Calculated properties

- Nb-N bond breaking at the oxidized surface of niobium nitride (modeled by the cluster NbO(OH)2-NHNbO(OH)2) by an aqueous F⁻ etchant, 3 further explicit waters, etchant at 1 mol/L, a path on which the metal first binds the new group: PBE0-D3(BJ)/SMD//B3LYP-D4 (remark: this method missed its lab check; the vibrations don't confirm a saddle; the metal has fewer neighbors than in many solids, so may react far more easily than its film; the metal may hold too few waters; ωB97M-V's barriers on metals are below measured ones; forms with a further bridge, which can be much lower, were left out) ΔG‡(25 °C, largest rise from reactants or any earlier minimum) 43.3 kJ mol⁻¹, log10 of the per-bond transition state theory rate in s⁻¹ at 25 °C in 1 M etchant 5.2
- aqueous cleavage of the B-N bond of B(OH)2-NHB(NH2)2 (a cluster model of boron nitride) by HF2⁻, 3 further explicit waters, etchant at 1 mol/L, associative path: ωB97M-V/SMD//B3LYP-D4 (remark: this method missed its lab check) ΔG‡(25 °C, largest rise from reactants or any earlier minimum) 58.6 kJ mol⁻¹, log10 of the per-bond transition state theory rate in s⁻¹ at 25 °C in 1 M etchant 2.5, log k_2 (Eyring, per bond, k_2 in M⁻¹ s⁻¹, 25 °C, infinite dilution) 2.5
- the aqueous cleavage of the Si-N bond of Si(OH)F2-NHSiH3 (a cluster model of silicon nitride) by HF with H3O⁺, 3 further explicit waters, etchant at 1 mol/L, its parts already together, associative path: r2SCAN-D4/SMD//B3LYP-D4 (remark: this method missed its lab check; ωB97M-V's Si-N barriers are far below those from measured etch rates) ΔG‡(25 °C, largest rise from reactants or any earlier minimum) 46.1 kJ mol⁻¹, base-10 logarithm of the per-bond Eyring rate in s⁻¹ at 25 °C and a pre-associated etchant concentration of 1 mol L⁻¹ 4.7
- Ge–Si bond cleavage in Ge(SiH3)(OH)2-SiH3 (a cluster model of SiGe) by HF2⁻ in aqueous solution, no further explicit waters, etchant at 1 mol/L, associative path: PBE0-D3(BJ)/SMD//B3LYP-D4 (remark: this method missed its lab check; with so few waters the separated reactants lie too high, so the etchant seems too reactive; ωB97M-V's barriers for Ge and SiGe are far above those from measured etch rates) ΔG‡(25 °C, largest rise from reactants or any earlier minimum) 120.0 kJ mol⁻¹, log10 of the per-bond transition state theory rate in s⁻¹ at 25 °C in 1 M etchant -8.2
- F⁻ pathway for Si–O cleavage of the SiO_xN_y model cluster SiF3-OSi(NH2)3 in water, 3 further explicit waters, etchant at 1 mol/L, an alternative to the lowest path found, associative path: ωB97M-V/SMD//B3LYP-D4 (remark: this method missed its lab check; rough, as a constrained structure stands in for a saddle) ΔG‡(25 °C, largest rise from reactants or any earlier minimum) 58.5 kJ mol⁻¹
- the aqueous cleavage of the Si-O bond of Si(OH)-O at a bridgehead of the cage Si(OSiH2O)3SiH (a cluster model of SiO2) by HF with H3O⁺, 3 further explicit waters, etchant at 1 mol/L, its parts already together, an alternative to the lowest path found, associative path: ωB97M-V/SMD//B3LYP-D4 (remark: this method missed its lab check) ΔG‡(25 °C, largest rise from reactants or any earlier minimum) 77.5 kJ mol⁻¹
- aqueous cleavage of the Si-O bond of Si(OH)2-O in the ring Si(OH)2O(Si(OH)2O)3 (a cluster model of SiO2) by HF with H3O⁺, 3 further explicit waters, etchant at 1 mol/L, its parts already together, associative path: ωB97M-V/SMD//B3LYP-D4 (remark: this method missed its lab check) ΔG‡(25 °C, largest rise from reactants or any earlier minimum) 45.3 kJ mol⁻¹, base-10 logarithm of the per-bond Eyring rate in s⁻¹ at 25 °C and a pre-associated etchant concentration of 1 mol L⁻¹ 4.9
- the aqueous cleavage of the Si-O bond of Si(OSiH3)2F-OSiH3 (a cluster model of SiO2) by water (helped by HF), 3 further explicit waters, etchant at 1 mol/L, an alternative to the lowest path found, associative path: LC-ωPBE-D3(BJ)/SMD//B3LYP-D4 (remark: this method missed its lab check) ΔG‡(25 °C, largest rise from reactants or any earlier minimum) 68.0 kJ mol⁻¹
- the aqueous cleavage of the Si-N bond of SiF3-NHSiH3 (a cluster model of silicon nitride) by HF with acetic acid, 3 further explicit waters, etchant at 1 mol/L, its parts already together, associative path: PBE0-D3(BJ)/SMD//B3LYP-D4 (remark: this method missed its lab check; ωB97M-V's Si-N barriers are far below those from measured etch rates) ΔG‡(25 °C, largest rise from reactants or any earlier minimum) 39.5 kJ mol⁻¹, base-10 logarithm of the per-bond Eyring rate in s⁻¹ at 25 °C and a pre-associated etchant concentration of 1 mol L⁻¹ 5.9
- the aqueous cleavage of the Ge-Si bond of Ge(SiH3)(OH)2-SiH3 (a cluster model of SiGe) by F⁻ with NH4⁺, 3 further explicit waters, etchant at 1 mol/L, its parts already together, associative path: ωB97M-V/C-PCM//B3LYP-D4 (remark: this method missed its lab check; ωB97M-V's barriers for Ge and SiGe are far above those from measured etch rates) ΔG‡(25 °C, largest rise from reactants or any earlier minimum) 129.7 kJ mol⁻¹, base-10 logarithm of the per-bond Eyring rate in s⁻¹ at 25 °C and a pre-associated etchant concentration of 1 mol L⁻¹ -9.9
- reaction of H3O⁺(aq) with the SiO2 model cluster Si(OH)3-OSi(OH)3 that hydrolyzes the Si–O bond, 1 further explicit water, etchant at 1 mol/L, associative path: LC-ωPBE-D3(BJ)/SMD//B3LYP-D4 (remark: this method missed its lab check; with so few waters the separated reactants lie too high, so the etchant seems too reactive) ΔG‡(25 °C, largest rise from reactants or any earlier minimum) 85.9 kJ mol⁻¹, log10 of the per-bond transition state theory rate in s⁻¹ at 25 °C in 1 M etchant -2.3
- the aqueous cleavage of the Si-N bond of Si(NHSiH3)(OSiH3)(OH)-NHSiH3 (a cluster model of silicon oxynitride) by water, 3 further explicit waters, in pure water, an alternative to the lowest path found, associative path: ωB97M-V/C-PCM//B3LYP-D4 (remark: this method missed its lab check; ωB97M-V's Si-N barriers are far below those from measured etch rates) ΔG‡(25 °C, largest rise from reactants or any earlier minimum) 94.4 kJ mol⁻¹